Q: What does TASK give for near-interface V_Al, SiO2 on the polar faces of Al0.25Ga0.75N (3.1 Å from interface 1 toward the Al0.25Ga0.75N bulk, metal-polar (0001) Al0.25Ga0.75N/SiO2 boundary, bonds to 4 N) (remark: one site in one model; not converged with the cell's size; the same calculation in HSE06 missed its lab check)?
A: The transition level above valence band of Al0.25Ga0.75N (-1/-2) is 1.29 eV.

Task: estimate the DFT-r2SCAN result for near-interface V_N, Si3N4 on the polar faces of Al0.25Ga0.75N (interface 1: metal-face Al0.25Ga0.75N(0001)/Si3N4, 1.4 Å into Al0.25Ga0.75N) (remark: one site in one model; a metastable level in HSE06; the same calculation in HSE06 missed its lab check).
Answer: transition level above valence band of Al0.25Ga0.75N (+3/+2) 0.14 eV and transition level above valence band of Al0.25Ga0.75N (+2/+1) 0.04 eV